{"compound": "bare (100) face of TiN", "system": "reaction Ru(EtCp)(dmpd) → C14H19Ru* + H* (by C-H scission, on the surface's metal atoms; Ru(EtCp)(dmpd) = (2,4-dimethylpentadienyl)(ethylcyclopentadienyl)ruthenium), 1.16 nm² cell", "method": "r²SCAN+rVV10", "remark": "its electronic state is in doubt", "dTS(C–H) of the bond cleaved in the reaction [Å]": 1.61, "lower bound on the imaginary frequency along the reaction coordinate at the transition state [cm⁻¹]": 931}
{"compound": "clean Cu(111)", "system": "reaction SiMe2(nOct)(NMe2) → C12H28NSi* + H* (by C-H scission; SiMe2(nOct)(NMe2) = (dimethylamino)dimethyl(octyl)silane), 1.48 nm² cell", "method": "r²SCAN+rVV10", "remark": "crowded by its periodic images", "dTS(C–H) of the bond cleaved in the reaction [Å]": 1.68, "lower bound on the imaginary frequency along the reaction coordinate at the transition state [cm⁻¹]": 1002, "zero-point vibrational energy (ZPVE) correction to the transition-state energy vs separated reactants [eV]": -0.20}
{"compound": "bare W(110)", "system": "reaction AlMe3 → C3H8Al* + H* (by C-H scission; AlMe3 = trimethylaluminium), 1.13 nm² cell", "method": "r²SCAN+rVV10", "dTS(C–H) of the bond cleaved in the reaction [Å]": 1.63, "lower bound on the imaginary frequency along the reaction coordinate at the transition state [cm⁻¹]": 882}
{"compound": "clean Ru(0001)", "system": "reaction C3H7O* → C3H6O + H* at a full inhibitor layer of isopropanol (bound by iPrOH → C3H7O* + ½ H2; 3.8 per nm²), 1.57 nm² cell", "method": "r²SCAN+rVV10", "dTS(C–H) of the bond cleaved in the reaction [Å]": 1.79, "smallest of the 3 scissile oxygen–ruthenium bond distances at the transition state [Å]": 2.14, "longest oxygen–ruthenium distance in the transition state among the 3 such bonds broken in the reaction [Å]": 3.33, "lower bound on the imaginary frequency along the reaction coordinate at the transition state [cm⁻¹]": 470, "zero-point energy change from the reactant state to the transition state [eV]": -0.21}
{"compound": "clean Mo(110)", "system": "reaction Ti(NMe2)4 → C8H23N4Ti* + H* (by C-H scission; Ti(NMe2)4 = tetrakis(dimethylamido)titanium), 1.12 nm² cell", "method": "r²SCAN+rVV10", "dTS(C–H) of the bond cleaved in the reaction [Å]": 1.51, "lower bound on the imaginary frequency along the reaction coordinate at the transition state [cm⁻¹]": 1108, "zero-point vibrational energy (ZPVE) correction to the transition-state energy vs separated reactants [eV]": -0.13}